First-principles data

Within r2SCAN, La3Ag2Al4 (C2/m) is found to have a main component Vzz of the EFG tensor at Ag of 16.9 ×10²¹ V/m² and an EFG asymmetry parameter η at the Ag site of 0.09.